Calculated properties

## PtSnS$_4$ (space group No. 156), +1.6% biaxial strain parallel to (0001), zero out-of-plane strain
PBE0 results
theoretical band gap: 1.98 eV